TaWV2S8 (Pmm2) was studied in r2SCAN+D3(BJ), where its net spin moment equals 0.22 μ_B/atom.
Pb2Zn2S3Te (R3m) (on the lattice of Cd2Zn2S3Te) was studied in SevenNet-l3i5 (machine-learned potential) (remark: without LO-TO splitting), where its highest Γ-point phonon frequency equals 350 cm-1.
Within r2SCAN+D3(BJ), K2GeBr4 (C2/m) (biaxial ε_∥ = -1%, (001) plane) is found to have a computed bandgap of 2.66 eV.
Ba3CaAu (Pm-3m) was studied in WC+SOC, where its DOS within ~0.2 eV of E_F equals 0.851 states/eV per atom.
ReGa (P2_13) was studied in HSEsol, where its DOS within ~0.2 eV of E_F equals 0.604 states/eV per atom.
Within DFT-HSE06, Li2GaAlSe2S2 (C2) (remark: without LO-TO splitting) is found to have a highest Γ-point phonon frequency of 445 cm-1.
SnPbSeTe (C2) was studied in DFT (LDA), where its computed bandgap equals 0.00 eV.
Within DFT-r2SCAN, La3O4Br (P4/mmm) is found to have a m_e* of 0.53 m0.
Within r2SCAN+D3(BJ)+SOC, GeNH6F (R3m) is found to have a computed bandgap of 5.32 eV.
Within rMS-RPBEl, Rh2CuAl3 (P3m1) is found to have a computed bandgap of 0.00 eV.
Within DFT-r2SCAN, Ge3Si2C3 (Fmm2) is found to have a min. optical phonon freq. at Γ (imag. as negative) of 175.2 cm-1.
Experimentally, LaAlO3 (perovskite, R-3c) has a band gap of 5.6 eV. cubic lanthanum aluminate was studied in CAM-B3LYP, where its computed bandgap equals 8.15 eV.